Calculated properties

We ran r²SCAN+U on Li2AgUCl8 (P-1) and found that its principal EFG component V_zz at the Li site is 0.097 ×10²¹ V/m², its η_Q(Li) is 0.58, its absolute value of the nuclear quadrupole coupling constant of lithium is 0.094 MHz, its frequency of the uppermost Li NQR line is 0.049 MHz, its principal EFG component V_zz at the Ag site is -14.5 ×10²¹ V/m² and its η_Q(Ag) is 0.35.